First-principles data

| compound | space group | system | theory | remark | result |
|---|---|---|---|---|---|
| YHfPdCu | F4̄3m | - | SevenNet-0 (machine-learned potential) | without LO-TO splitting | highest phonon wavenumber at q = 0 (without LO–TO splitting) 143 1/cm |
| CsRb₂MgCl₅ | Immm | at the lattice parameters of CsRb₂MgBr₅ | r2SCAN | - | average nearest-neighbor distance ⟨d_NN⟩ 2.876 angstrom; mean distance between the Cl site and its first-shell neighbors 2.593 angstrom |
| Rh₃In₂S₂ shandite | - | - | HSE06 | doubtful: it includes the strain energy of another functional's geometry | formation energy -0.72 eV per atom |
| Sr₃Sb₂O₈ | R3̄m | - | PET-OMAD-S (machine-learned potential) | without LO-TO splitting | highest phonon wavenumber at q = 0 (without LO–TO splitting) 791 1/cm |